At the an optimally tuned hybrid (PBE-based, with a spin-orbit correction) level, BeZn2P2 in P1 shows a calculated energy difference ΔE_g between the smallest direct and fundamental band gaps using the optimally tuned (OT) hybrid of 0.00 eV.
According to an optimally tuned hybrid (PBE-based, with a spin-orbit correction), Sr2Cd2SbAsF2 in Pmma has a calculated energy difference ΔE_g between the smallest direct and fundamental band gaps using the optimally tuned (OT) hybrid of 0.00 eV.